Calculated properties

Q: What does rVV10 give for Sb4TeSe3I4 (P3m1)?
A: The elastic constant C13 is 14.81 GPa, the elastic constant C33 is 31.78 GPa, the elastic constant C44 is 10.84 GPa and the ν (Hill average) is 0.288.

Task: estimate the r2SCAN result for W2NiPt (Cmcm, No. 63).
Answer: crystal density 18.02 g cm⁻³ and average nearest-neighbor distance 2.652 Å